Task: estimate the r2SCAN shifted to the HSE06 gap result for Eu2H3I (P-3m1).
Answer: RI at 589 nm (polarization ⊥ c) 2.83 and refractive index along the c axis at 589 nm 2.72

Task: estimate the r2SCAN+rVV10 shifted to the HSE06 gap result for Sb2Te3 (antimony telluride) (C2/m, no. 12).
Answer: index of refraction along b at a wavelength of 589 nm 5.23, refractive index at 589 nm at 22° to the c axis 5.18 and refractive index at 589 nm in a direction 28° from the a axis 6.44
As measured, Sb2Te3 (trigonal, R-3m) has a refractive index of 9.

Q: What does r2SCAN shifted to the HSE06 gap give for TlOs(PO4)2 (P-3, no. 147)?
A: The RI at 589 nm (polarization ⊥ c) is 2.17 and the refractive index along the c axis at 589 nm is 2.10.

Task: estimate the r2SCAN+rVV10 shifted to the HSE06 gap result for AgCdInSe3 (Cm, no. 8).
Answer: index of refraction along b at a wavelength of 589 nm 2.52, refractive index at 589 nm in a direction 12° from the a axis 2.82 and refractive index at 589 nm at 37° to the c axis 2.85

Task: estimate the r2SCAN shifted to the HSE06 gap + spin-orbit coupling result for C16H22O10Pb2 (P-1).
Answer: refractive index n at 47° from [010] (λ = 589 nm) 1.67, refractive index at 589 nm in a direction 25° from the a axis 1.80 and refractive index at 589 nm at 34° to the c axis 1.82

Task: estimate the r2SCAN shifted to the HSE06 gap result for Ag2HgSiS4 (I-42m, no. 121).
Answer: RI at 589 nm (polarization ⊥ c) 2.77 and refractive index along the c axis at 589 nm 2.81

Task: estimate the r2SCAN+rVV10 shifted to the HSE06 gap result for RbTlGeI4 (I4mm, no. 107).
Answer: RI at 589 nm (polarization ⊥ c) 3.09 and refractive index along the c axis at 589 nm 2.60

Q: What does r2SCAN+U shifted to the HSE06 gap give for BiCo3O8 (C2/m, no. 12)?
A: The refractive index at 589 nm at 20° to the c axis is 2.95, the index of refraction along b at a wavelength of 589 nm is 3.00 and the refractive index at 589 nm in a direction 52° from the a axis is 3.01.

Task: estimate the r2SCAN+rVV10 shifted to the HSE06 gap result for Cs2Y2ZrS6 (C2/m, no. 12).
Answer: refractive index at 589 nm normal to the ab plane 2.24, refractive index na at 589 nm 2.40 and index of refraction along b at a wavelength of 589 nm 2.41

Task: estimate the r2SCAN shifted to the HSE06 gap result for NaCu2AsS4 (I-42m).
Answer: RI at 589 nm (polarization ⊥ c) 3.35 and refractive index along the c axis at 589 nm 3.37

Task: estimate the r2SCAN shifted to the HSE06 gap result for Cs2CO3 (cesium carbonate) (Pnma, no. 62).
Answer: refractive index na at 589 nm 1.56, index of refraction along b at a wavelength of 589 nm 1.64 and refractive index along the c axis at 589 nm 1.63

Task: estimate the r2SCAN shifted to the HSE06 gap result for MgZrO3 (R3c).
Answer: RI at 589 nm (polarization ⊥ c) 1.99 and refractive index along the c axis at 589 nm 1.93

Task: estimate the r2SCAN+rVV10 shifted to the HSE06 gap result for C12H24Cl4CuN6O8S2 (P-1, no. 2).
Answer: refractive index n at 19° from [010] (λ = 589 nm) 1.57, refractive index at 589 nm in a direction 26° from the a axis 1.78 and refractive index at 589 nm at 20° to the c axis 1.88

Q: What does r2SCAN shifted to the HSE06 gap give for CuIrF6 (C2/c, no. 15)?
A: The refractive index at 589 nm at 34° to the c axis is 2.60, the index of refraction along b at a wavelength of 589 nm is 2.85 and the refractive index at 589 nm in a direction 38° from the a axis is 3.10.

Q: What does r2SCAN shifted to the HSE06 gap + spin-orbit coupling give for BiGa2BO6 (C2/c, no. 15)?
A: The index of refraction at 589 nm approximately perpendicular to the bc-plane is 2.03, the index of refraction along b at a wavelength of 589 nm is 2.09 and the refractive index at 589 nm at 3° to the c axis is 2.13.

Q: What does r2SCAN+rVV10 shifted to the HSE06 gap give for SrAgBiTe3 (P21/m)?
A: The refractive index at 589 nm in a direction 11° from the a axis is 4.37, the refractive index at 589 nm at 23° to the c axis is 4.46 and the index of refraction along b at a wavelength of 589 nm is 4.93.

Q: What does r2SCAN+rVV10 shifted to the HSE06 gap give for TlAgScCl6 (C2)?
A: The refractive index at 589 nm in a direction 30° from the a axis is 1.52, the refractive index at 589 nm at 25° to the c axis is 1.73 and the index of refraction along b at a wavelength of 589 nm is 2.08.

Task: estimate the r2SCAN+rVV10 shifted to the HSE06 gap result for C10H14B2CdCl4N2O4 (P-1, no. 2).
Answer: refractive index at 589 nm in a direction 18° from the a axis 1.62, refractive index at 589 nm at 26° to the c axis 1.86 and refractive index n at 32° from [010] (λ = 589 nm) 1.89

Task: estimate the r2SCAN+rVV10 shifted to the HSE06 gap result for LaPS4 (P21/m, no. 11).
Answer: refractive index at 589 nm at 36° to the c axis 2.42, index of refraction along b at a wavelength of 589 nm 2.46 and refractive index at 589 nm in a direction 46° from the a axis 2.65

Q: What does r2SCAN+rVV10 shifted to the HSE06 gap give for C9H16O3 (P21, no. 4)?
A: The refractive index at 589 nm at 38° to the c axis is 1.55, the index of refraction along b at a wavelength of 589 nm is 1.57 and the refractive index at 589 nm in a direction 49° from the a axis is 1.61.

Task: estimate the r2SCAN shifted to the HSE06 gap result for Ca5MnP4 (Cm).
Answer: refractive index at 589 nm at 15° to the c axis 3.11, refractive index at 589 nm in a direction 13° from the a axis 3.16 and index of refraction along b at a wavelength of 589 nm 3.24

Task: estimate the r2SCAN shifted to the HSE06 gap result for ZrV4S8 (P63/mmc, no. 194).
Answer: RI at 589 nm (polarization ⊥ c) 4.10 and refractive index along the c axis at 589 nm 3.32

Q: What does r2SCAN+rVV10 shifted to the HSE06 gap give for (NH4)2CdNi(SCN)6 (P21/c)?
A: The index of refraction along b at a wavelength of 589 nm is 1.84, the refractive index at 589 nm at 13° to the c axis is 1.86 and the refractive index at 589 nm in a direction 19° from the a axis is 2.01.

Q: What does r2SCAN+rVV10 shifted to the HSE06 gap give for C8H16N2O4 (P21)?
A: The index of refraction along b at a wavelength of 589 nm is 1.56, the refractive index at 589 nm at 21° to the c axis is 1.57 and the refractive index at 589 nm in a direction 30° from the a axis is 1.62.